First-principles data

Task: estimate the r2SCAN+rVV10 result for one Sb atom on free-standing monolayer 1T-PtSe2 with one Pt vacancy (where it lands from below) (remark: this method missed its lab check).
Answer: z (mid-plane of the sheet = 0) -1.60 Å

Task: estimate the RPBE//rev-vdW-DF2 result for H2O* + F* → HF* + OH* on Co(0001).
Answer: activation barrier with respect to the separately adsorbed reactants 0.28 eV

Q: What does harmonic transition-state theory on r2SCAN+rVV10//rev-vdW-DF2 give for the Cl-transfer step from adsorbed MoCl3 to the Mo(321) surface, MoCl3* → MoCl2* + Cl* (remark: the same calculation in rev-vdW-DF2 missed its lab check on barriers; no saddle, as the path falls straight to the products; a reactant or product has no intact minimum; further bonds break past the saddle)?
A: The common logarithm of the rate constant of the back reaction in s⁻¹ per site, at 300 °C and unit coverages is 4.1.

Q: What does harmonic transition-state theory on RPBE//rev-vdW-DF2 give for AlH3I(ads) → AlH2I(ads) + H(ads) on Al-terminated Al3Ta(110)?
A: The log10 k_fwd (s⁻¹) at 200 °C is 11.2, the log10 k_fwd (s⁻¹) at 300 °C is 11.6, the log10 k_fwd (s⁻¹) at 400 °C is 11.8 and the common logarithm of the rate constant of the back reaction in s⁻¹ per site, at 300 °C and unit coverages is 12.4.

Q: What does r2SCAN+rVV10 + harmonic transition-state theory on rescaled rev-vdW-DF2 geometries and vibrations give for outward diffusion of F at the Ru(0001) surface (1.7 F atoms/nm², from its most stable site 2.15 to 4.3 Å deep to that on the surface) (remark: not checked against measurements)?
A: The log₁₀(k/s⁻¹) at 200 °C is -2.6, the log₁₀(k/s⁻¹) at 300 °C is 0.1 and the log₁₀(k/s⁻¹) at 400 °C is 2.0.

Task: estimate the HISS result for the V_Si–F_i pair in zincblende Si0.5Ge0.5 (an ordered alloy, net spin 1 μB at charge 0 and 2 μB at charge -1) (remark: the same atoms are lower as another defect; the spin is unsure).
Answer: mass-weighted displacement ΔQ between charge states 0 and -1 4.00 amu^½ Å and largest atom displacement on changing charge state, 0/-1 0.40 Å

Q: What does HSE06 ΔSCF on r2SCAN geometries give for the V_Hf–V_O pair in monoclinic HfO2 (P21/c, monoclinic) (charge -2, on the O site with 3 Hf at 2.04 to 2.14 Å, atom: Hf with 6 O at 1.92 to 2.25 Å, 2.3 Å from the defect) (remark: such values missed their lab check, which had only other elements; the frozen core may make Hf's shifts 10 to 20% too large)?
A: The Hf 4f XPS chemical shift relative to the defect-free host is -0.45 eV.

Task: estimate the RPBE-D3//r2SCAN+rVV10 result for SiHMe3 adsorbed on a free monolayer of MoS2 (coverage 0.72 per nm², intact) (remark: not checked against measurements).
Answer: adsorption energy E_ads (negative = exothermic) -0.41 eV

Q: What does B2GP-PLYP-D3(BJ)//ωB97X-D3(BJ) give for the gas-phase ion-pair formation e⁻ + HfCl3(NHMe) → HfCl3⁻ + NHMe⁺ (rearranged) + e⁻ (remark: not checked against measurements)?
A: The thermochemical threshold E_th(0 K) is 9.11 eV.

Q: What does r2SCAN+rVV10 give for a single O atom adsorbed on a free-standing 2H-WSe2 monolayer at +2% biaxial strain (remark: the same atoms are lower as another defect; not checked against measurements)?
A: The binding energy of the free neutral atom to the sheet (positive if bound) is 2.44 eV.

Q: What does HSE06 ΔSCF on r2SCAN geometries give for an O atom (of a hydroxyl; neighbours In at 2.11 Å (which has 5 O), Zn at 2.12 Å (4 O), Zn at 2.42 Å (5 O); H at 0.985 Å; 0.99 Å from the defect) at interstitial H (charge -1; as a hydroxyl; nearest metals Zn at 2.3 Å, Ga at 2.5 Å, In at 2.5 Å, Zn at 2.7 Å and Ga at 2.8 Å) in a-In–Ga–Zn–O with cation ratio In:Ga:Zn = 4:1:1 (remark: a learned potential made the glass; it may ionize in a larger cell; metals trap two of the electrons, and in HSE06 such forms are almost never as stable as charge +1; without the cell's charged background, about 0.2 eV higher per unit of positive charge)?
A: The O 1s binding energy relative to the average for oxygen in the defect-free film is 0.75 eV.

Q: What does HSE06 at r2SCAN's lattice give for an O_i center in InGaZnO4 (P2/m, monoclinic) (Ga and Zn ordered in rows, charge +1, C1 but nearly Cs symmetry)?
A: The O–O bond length at the defect is 1.300 Å.

Q: What does DD-PBE0 on HSE06 geometries give for a Cu_Ga center in wurtzite GaN (P63mc, hexagonal) (charge 0, spin 1, about Cs symmetry, nucleus: Cu with 4 N at 1.96 to 1.99 Å, part of the defect and with the most spin) (remark: not checked against measurements)?
A: The C_Q(⁶³Cu) is -64.7 MHz.

Q: What does r2SCAN+rVV10 give for a freestanding (110)-oriented tetragonal Hf0.5Zr0.5O2 (P42/nmc) thin film with a thickness of 6 cation layers (indexed on a 3.6 × 3.6 × 5.2 Å cell, Hf and Zr in alternate planes, at +3% biaxial strain, bare, held to its symmetry) (remark: not checked against measurements; keeps its phase only while its symmetry is held)?
A: The eff. coordination no., cation layer 1 from the surface, avg. of both faces is 5.0, the eff. coordination no., cation layer 2 from the surface, avg. of both faces is 5.8 and the eff. coordination no., cation layer 3 from the surface, avg. of both faces is 5.9.

Q: What does PBEsol with a finer k-mesh on r2SCAN+rVV10 geometries give for ferroelectric orthorhombic (Pca2_1) Hf0.5Zr0.5O2(111) sandwiched between short-circuited Si-terminated CoSi2(111) electrodes (6 cation planes thick, ordered alloy, fluorite-type CoSi2 strained to fit the film, abrupt single-domain model, polarization counted from cubic fluorite) (remark: the same calculation in r2SCAN+rVV10 missed its lab check; includes any change in the interface's bonding)?
A: The change in electron Schottky barrier height on polarization reversal (P away from minus toward the electrode) is -0.06 eV.

Task: estimate the transition-state theory on r2SCAN+rVV10 result for (cyclopentadienyl)tris(dimethylamido)hafnium adsorbed on a full inhibitor layer of aniline (bound by aniline → C6H6N* + ½ H2; 5.4 per nm²) on bare Cu(111) (1.48 nm² cell) (remark: not checked against measurements; with estimated vibrations).
Answer: log10 of the molecular desorption rate constant in s⁻¹ at 150 °C 12.9

Q: What does PBEsol ΔSCF on r2SCAN+rVV10 geometries give for a C atom (in a molecule with no bond to the surface; bonded to 3 H and C; C-C 1.53 Å; one of 2 alike) of intact adsorbed Zr(NEtMe)4 on amorphous SiO2 with 4.1 OH groups/nm² (coverage 0.69 per nm²) (remark: not checked against measurements; one small patch, and a learned potential made the glass; the surface is metastable, as it has a lower form; at best metastable, as a reacted form is lower)?
A: The core-level C 1s binding-energy shift (relative to C bonded to 3 H and C in gaseous Zr(NEtMe)4) is 0.53 eV.

Task: estimate the rev-vdW-DF2 result for CCHCHCHC adsorbed on the Si-terminated Mo3Si(110) surface.
Answer: Bader net charge Q_ads -2.24 e, ΔΦ (after minus before adsorption) at one adsorbate per 1.35 nm² -0.32 eV and upper end of the adsorbate's harmonic vibrational spectrum 3077 cm^-1

Q: What does DFT-r2SCAN give for an In atom (bonded to 7 O; to 6 O without the defect; 2.63 Å from the defect) at interstitial H (charge -1; as a hydroxyl; nearest metals Ga at 2.5 Å, Ga at 2.6 Å, Ga at 2.6 Å, Ga at 2.6 Å and In at 2.6 Å) in a-In–Ga–Zn–O with cation ratio In:Ga:Zn = 1:2:1 (remark: not checked against measurements; a learned potential made the glass; metals trap two of the electrons, and in HSE06 such forms are almost never as stable as charge +1; without the cell's charged background, about 0.2 eV higher per unit of positive charge; with the core hole its sign may differ)?
A: The In 1s binding energy shift without final-state effects, relative to the In average in the defect-free film is 0.06 eV and the change in the atom's initial-state In 1s binding energy on introducing the defect is -0.06 eV.

Task: estimate the DFT-r2SCAN result for interstitial H in C (Fd-3m) (charge -1, D3d symmetry, atom: the defect's H, with 2 C as neighbours).
Answer: angle between two H–C bonds at the central hydrogen atom 180 degrees

Q: What does ωB97X-D3(BJ) give for gaseous SnOCl⁺ (singlet, rearranged, cation of: chlorooxotin)?
A: The zero-point energy E_ZP is 0.096 eV.

Q: What does DFT-HSE06 give for Sc- and Ta-codoped o-Hf0.5Zr0.5O2 (Pca2₁), Sc at 3.12% and Ta at 3.12% of the cation sublattice (stress-free, one quasi-random Hf15Zr15ScTaO64 cell) (remark: not checked against measurements)?
A: The unit-cell edge length a is 5.252 Å, the unit-cell dimension along the b axis is 5.039 Å and the lattice parameter c is 5.067 Å.

Q: What does r2SCAN ΔSCF on HSE06 geometries give for an O atom (bonded to 3 Al at 1.78 to 1.84 Å; 2.4 Å from the defect's centre; 5.3 Å into the amorphous Al2O3 from the interface) at an O vacancy (charge 0; 5.1 Å into the amorphous Al2O3 from the interface) in a stack of a-Al2O3/a-InGaZnO4 stack (remark: atoms' shifts narrowly missed their lab check; one small model of the interface; the band offset between the layers probably has the wrong sign)?
A: The O 1s chemical shift from the average binding energy in the bulk-like region of the amorphous InGaZnO4 in the absence of the defect is 0.60 eV.

Task: estimate the r2SCAN+rVV10 result for wurtzite Al0.75Sc0.25N with Zn on 4.17% of the cation sites and Si on 4.17% of the cation sites (stress-free, one quasi-random Al32Sc12Si2Zn2N48 cell).
Answer: density ρ 3.489 g/cm3, effective polar phonon wavenumber perpendicular to c 618 cm^-1 and effective polar phonon frequency along the c axis 513 cm^-1